First-principles data

PBE gives Gd2Os2Al in Cmmm a formation energy per atom of -0.20 eV/atom.

r2SCAN predicts that MgNi11 in Cmmm has a calculated density of 8.49 g/cc, a cohesive energy (E_coh) of 4.40 eV/atom and a density of states at the Fermi energy of 0.998 per eV per atom.